1. LiLuNi2B8 (Amm2): r²SCAN atomic volume 8.8 Å³ per atom